Calculations on the gas-phase reaction Bi(OMe)3 → BiH(OMe)2 + HCHO with CCSD(T)//PBE0-D3(BJ) (remark: not checked against measurements) yield a ΔH_298K for the reaction of 125.8 kJ/mol. With r2SCAN-D4//PBE0-D3(BJ), we obtain for the gas-phase reaction TaF4(NEtMe) → TaF4(NHMe) + C2H4 (remark: not checked against measurements) a ΔH_298K for the reaction of 82.6 kJ/mol. With ωB97M-V//PBE0-D3(BJ), we obtain for the gas-phase reaction TiI4 + NH3 → TiI3(NH2) + HI (remark: not checked against measurements) a ΔH_298K for the reaction of 43.1 kJ/mol, a G(products) − G(reactants) at 298 K and 1 bar of 32 kJ/mol, a G(products) − G(reactants) at 500 K and 1 bar of 23 kJ/mol and a G(products) − G(reactants) at 700 K and 1 bar of 13 kJ/mol. With CCSD(T)//ωB97X-D3(BJ), we obtain for the gas-phase proton-transfer reaction PtCl2(CO)2 + HI → PtClI(CO)2 + HCl (remark: the same calculation in ωB97M-V missed its lab check on transition metals' reaction enthalpies) a 298 K reaction enthalpy of -43.0 kJ/mol. Calculations on gas-phase ligand exchange between Hf(CH3O)4 and Si2H6 to form HfH(CH3O)3 and CH3OSiH2SiH3 with CCSD(T)//ωB97X-D3(BJ) (remark: not checked against measurements) yield a 298 K reaction enthalpy of 83.8 kJ/mol. With PBE0-D3(BJ)//ωB97X-D3(BJ), we obtain for the gas-phase abstraction reaction of H atoms with TiF4 to give TiF3 and HF (remark: the same calculation in ωB97M-V missed its lab check on transition metals' reaction enthalpies) a 298 K reaction enthalpy of -11.5 kJ/mol. With PBE0-D3(BJ)//ωB97X-D3(BJ), we obtain for the gas-phase reaction Si(OCH3)3(CH2CH2CH3) + Si(OH)3(Si(OH)3) → Si(OCH3)2(Si(OH)3)(CH2CH2CH3) + Si(OH)3(OCH3) (second reactant: a molecular model of an oxygen vacancy, which is an Si-Si bond; surface modeled: silica) (remark: not checked against measurements) a 298 K reaction enthalpy of -2.2 kJ/mol. Calculations on the gas-phase reaction CHCCHCCHCHO → CHCCHCCH + HCO with PBE0-D3(BJ) (remark: not checked against measurements) yield a ΔH_298K of reaction of 296.6 kJ/mol and an entropy change on reaction at a temperature of 298 K and a pressure of 1 bar of 172 J/(mol K). Calculations on the gas-phase reaction Al(CH3)2F → Al(CH3)F + CH3 with optB88-vdW//PBE0-D3(BJ) (remark: not checked against measurements) yield a ΔH_298K of reaction of 325.9 kJ/mol. With ωB97M(2)//PBE0-D3(BJ), we obtain for the gas-phase reaction Ir(C5Me5)(cod) + H2 → IrH(cod) + C5Me5H (cod: 1,5-cyclooctadiene) (remark: not checked against measurements) a ΔH_298K for the reaction of 287.8 kJ/mol. With PW6B95-D3(BJ)//ωB97X-D3(BJ), we obtain for the gas-phase ligand exchange MoOCl4 + SiH2I2 → MoOCl3I + SiH2ClI (remark: not checked against measurements) a 298 K reaction enthalpy of -17.0 kJ/mol. With PW6B95-D3(BJ)//ωB97X-D3(BJ), we obtain for the gas-phase reaction HfI4 + C6H5OH → Hf(OC6H5)I3 + HI (second reactant: a molecular model of a phenolic hydroxyl; surface modeled: an oxidised carbon mask, or a resist) (remark: not checked against measurements) a 298 K reaction enthalpy of -12.9 kJ/mol. With RPBE//PBE0-D3(BJ), we obtain for the gas-phase reaction Ti(CH3CH(CH3)O)4 → TiH(CH3CH(CH3)O)3 + CH3C(CH3)O (remark: not checked against measurements) a ΔH_298K of reaction of 142.3 kJ/mol. With ωB97M-V//ωB97X-D3(BJ), we obtain for the gas-phase reaction Mo(CO)5 + Si(OH)(OSiH3)3 → MoH(OSi(OSiH3)3)(CO)5 (second reactant: a molecular model of a lone silanol; surface modeled: silica) (remark: not checked against measurements; the product's new H bridges the metal and a ligand's carbon) a 298 K reaction enthalpy of -1.7 kJ/mol, a reaction Gibbs free energy (T = 100 °C, p = 1 bar) of 71.6 kJ/mol, a reaction Gibbs free energy (T = 200 °C, p = 1 bar) of 92.3 kJ/mol, a reaction Gibbs free energy (T = 300 °C, p = 1 bar) of 112.9 kJ/mol and a reaction Gibbs free energy (T = 400 °C, p = 1 bar) of 133.4 kJ/mol. Calculations on the gas-phase reaction CH3CH2OH → CH3CHOH + H with RPBE//PBE0-D3(BJ) (remark: not checked against measurements) yield a ΔH_298K of reaction of 362.5 kJ/mol. Calculations on the gas-phase reaction V(NMe2)4 + H2O → V(NMe2)3(OH) + HNMe2 with ωB97M(2)//PBE0-D3(BJ) (remark: not checked against measurements) yield a ΔH_298K for the reaction of -22.6 kJ/mol. Calculations on the oxo-transfer reaction WO2Cl2 + CO → WOCl2 + CO2 in the gas phase with PBE0-D3(BJ)//ωB97X-D3(BJ) (remark: the same calculation in ωB97M-V missed its lab check on transition metals' reaction enthalpies; strong spin-orbit coupling is left out) yield a 298 K reaction enthalpy of 96.3 kJ/mol. With r2SCAN-D4//ωB97X-D3(BJ), we obtain for the gas-phase abstraction Ru(cymene)(tmm) + OH → Ru(cyclo[C(CH(CH2)(CH3))CHCHC(CH3)CHCH])(tmm) + H2O (cymene: p-cymene, tmm: trimethylenemethane) (remark: the same calculation in ωB97M-V missed its lab check on transition metals' reaction enthalpies) a 298 K reaction enthalpy of -76.2 kJ/mol. Calculations on the gas-phase proton-transfer reaction MoOF4 + CH3OH → MoO(CH3O)F3 + HF with PW6B95-D3(BJ)//ωB97X-D3(BJ) (remark: the same calculation in ωB97M-V missed its lab check on transition metals' reaction enthalpies) yield a 298 K reaction enthalpy of -10.5 kJ/mol. Calculations on the gas-phase reaction As(NMe2)3 → AsH(NMe2)2 + MeN=CH2 with r2SCAN-D4//PBE0-D3(BJ) (remark: not checked against measurements) yield a ΔH_298K for the reaction of 103.4 kJ/mol. Calculations on the gas-phase reaction Ta(NtBu)(NEt2)3 + H2O → Ta(NtBu)(NEt2)2(OH) + HNEt2 with PBE0-D3(BJ) (remark: not checked against measurements) yield a ΔH_298K for the reaction of -47.3 kJ/mol and a reaction entropy at a temperature of 298 K and a pressure of 1 bar of 47 J/(mol K). Calculations on the gas-phase reaction Al(iPr-amd)(C2H5)2 → Al(iPr-amd)(C2H5) + C2H5 (iPr-amd: N,N'-diisopropylacetamidinate) with optB88-vdW//PBE0-D3(BJ) (remark: not checked against measurements) yield a ΔH_298K of reaction of 314.4 kJ/mol. With PW6B95-D3(BJ)//ωB97X-D3(BJ), we obtain for the gas-phase oxygen transfer PtCl2(CO) + N2O → PtOCl2(CO) + N2 (remark: the same calculation in ωB97M-V missed its lab check on transition metals' reaction enthalpies; strong spin-orbit coupling is left out) a 298 K reaction enthalpy of -21.7 kJ/mol. Calculations on the addition reaction WOF4 + HCl → W(OH)ClF4 in the gas phase with PBE0-D3(BJ)//ωB97X-D3(BJ) (remark: not checked against measurements) yield a 298 K reaction enthalpy of -7.7 kJ/mol. Calculations on the gas-phase oxidative addition Ir(C2H4)Cp + SiH2Cl2 → IrH(SiHCl2)(C2H4)Cp with PBE0-D3(BJ)//ωB97X-D3(BJ) (remark: the same calculation in ωB97M-V missed its lab check on transition metals' reaction enthalpies) yield a 298 K reaction enthalpy of -275.7 kJ/mol. With rev-vdW-DF2//PBE0-D3(BJ), we obtain for the gas-phase reaction Ru(cod)(CO)3 → Ru(CO)3 + cod (cod: 1,5-cyclooctadiene) (remark: not checked against measurements) a ΔH_298K of reaction of 239.4 kJ/mol. Calculations on the gas-phase reaction RhF3 → RhF2 + F with ωB97M-V//PBE0-D3(BJ) (remark: not checked against measurements; unsure, as CCSD(T) disagrees) yield a ΔH_298K of reaction of 234.0 kJ/mol. Calculations on the gas-phase reaction SiCl3(CH2CH2CH3) + Si(OH)(OSiH3)3 → Si(OSiH3)3(OSiCl2(CH2CH2CH3)) + HCl (second reactant: a molecular model of a lone silanol; surface modeled: silica) with r2SCAN-D4//ωB97X-D3(BJ) (remark: not checked against measurements) yield a 298 K reaction enthalpy of -40.9 kJ/mol. Calculations on the gas-phase reaction SiMe3(tBu) → SiHMe3 + Me2C=CH2 with PBE0-D3(BJ) (remark: not checked against measurements) yield a ΔH_298K for the reaction of 111.3 kJ/mol and a reaction entropy at a temperature of 298 K and a pressure of 1 bar of 177 J/(mol K). With PW6B95-D3(BJ)//ωB97X-D3(BJ), we obtain for the gas-phase conversion of Nb(N(CH3)2)5 to Nb(N(CH3)2)4(SiH3) by SiH4 with elimination of HN(CH3)2 (remark: not checked against measurements) a 298 K reaction enthalpy of 49.8 kJ/mol. With PBE0-D3(BJ), we obtain for the gas-phase reaction SiH3N(C(CH3)(NCH(CH3)2))(CH(CH3)2) → HiPr-amd + SiH2 (HiPr-amd: N,N'-diisopropylacetamidine) (remark: not checked against measurements) a ΔH_298K of reaction of 277.0 kJ/mol and an entropy change on reaction at a temperature of 298 K and a pressure of 1 bar of 175 J/(mol K). With CCSD(T)//PBE0-D3(BJ), we obtain for the gas-phase reaction La(OMe)3 + NH3 → La(NH2)(OMe)2 + MeOH (remark: not checked against measurements) a ΔH_298K for the reaction of 84.3 kJ/mol.